Computed values

At the DFT-LDA level, a neutral vacancy on the yttrium sublattice in AgS2Y (P-421m) (32-atom cell) (remark: doubtful) shows a M_tot per cell of 0.003 Bohr magnetons and a largest local magnetic moment (spin contribution) of 0.000 Bohr magnetons.
At the HSE06+D3(BJ) level, tellurium-site iodine (site 1 of 3) in Pt2Se3Te3Ti (P3m1) (1 in 12) shows a M_tot per cell of 1.518 Bohr magnetons.
At the r2SCAN+rVV10 level, iron-site gallium in FeO4S (Pnma) (1 in 8) shows a M_tot per cell of 27 Bohr magnetons and a largest local magnetic moment (spin contribution) of 3.462 Bohr magnetons.
At the DFT-LDA level, a neutral lithium-on-selenium antisite defect (3-fold site) in Cs2Li2Se4Th (C2/m) (27-atom cell) shows a M_tot per cell of 0.959 Bohr magnetons and a largest local magnetic moment (spin contribution) of 0.189 Bohr magnetons.
According to HSE, iron-site zinc in Fe4HfTa (F-43m) (1 in 16) (remark: doubtful) has a M_tot per cell of 32.15 Bohr magnetons.
At the DFT-LDA level, oxygen-site germanium (site 1 of 3) in alpha-MoO3 (Pnma) (8.33% Ge) (remark: doubtful) shows a M_tot per cell of 0.231 Bohr magnetons and a largest local magnetic moment (spin contribution) of 0.157 Bohr magnetons.
According to r²SCAN, a neutral vacancy on the phosphorus sublattice (site 3 of 7) in Al3Ga3InP7 (R3m) (42-atom cell) has a M_tot per cell of 1 Bohr magnetons and a largest local magnetic moment (spin contribution) of 0.091 Bohr magnetons.
At the optPBE-vdW level, silicon-site iron in high-pressure clinoenstatite (MgO3Si) (25% Fe) shows a M_tot per cell of 4 Bohr magnetons and a largest local magnetic moment (spin contribution) of 3.035 Bohr magnetons.
According to r2SCAN+D3(BJ), nitrogen-site carbon (site 4 of 4) in Al4GeN6Zn (Cm) (1 in 18) has a M_tot per cell of 1 Bohr magnetons and a largest local magnetic moment (spin contribution) of 0.406 Bohr magnetons.
According to r²SCAN, ruthenium-site manganese in TiSi2-type Al2Ru (12.5% Mn) has a M_tot per cell of 0.926 Bohr magnetons and a largest local magnetic moment (spin contribution) of 2.092 Bohr magnetons.
According to rVV10, hafnium-site niobium in ordered Hf0.75Ti0.25S2 (R-3m) (1 in 12) (remark: doubtful) has a M_tot per cell of 0.350 Bohr magnetons and a largest local magnetic moment (spin contribution) of 0.078 Bohr magnetons.
According to r²SCAN, Re substituting for Hg in Cu2HgSiS4 (Pmn21) (1 in 4) has a M_tot per cell of 1 Bohr magnetons and a largest local magnetic moment (spin contribution) of 0.384 Bohr magnetons.
According to HISS, selenium-site chlorine (6-fold site) in CaMnSe3Sr (Cmcm) (1 in 18) (remark: not the ground state; doubtful: the run may have ended in a false, metastable or unconverged electronic or spin state) has a M_tot per cell of 31 Bohr magnetons and a largest local magnetic moment (spin contribution) of 4.506 Bohr magnetons.
At the DFT-LDA level, magnesium-site gallium in Mg6O8Ti (Fm-3m) (16.7% Ga) (remark: doubtful: the moment doesn't fit the electron count, so bands are partly filled on this k-mesh) shows a M_tot per cell of 0.664 Bohr magnetons and a largest local magnetic moment (spin contribution) of 0.661 Bohr magnetons.
According to TASK, silicon-site beryllium in beta-O4SiSr2 (P21/c) (1 in 4) has a M_tot per cell of 2.001 Bohr magnetons and a largest local magnetic moment (spin contribution) of 0.593 Bohr magnetons.
At the DFT-LDA level, a neutral native germanium interstitial in ordered Mg2Si0.25Ge0.75 (Pm-3m) (24-atom cell) shows a M_tot per cell of 0.051 Bohr magnetons and a largest local magnetic moment (spin contribution) of 0.008 Bohr magnetons.